{"compound": "Hf5Ge4", "space_group": "Pnma", "method": "revTPSS", "calculated band gap [eV]": 0.0}
{"compound": "ScRu2", "space_group": "P63/mmc", "method": "r²SCAN+rVV10", "calculated band gap [eV]": 0.0, "experiment": "band gap 0 eV (C14, a metal, no gap)"}
{"compound": "TlVCl3", "space_group": "P63/mmc", "method": "r²SCAN+rVV10", "calculated band gap [eV]": 2.1}
{"compound": "GdPd3", "space_group": "Pm-3m", "method": "r2SCAN meta-GGA", "calculated band gap [eV]": 0.0}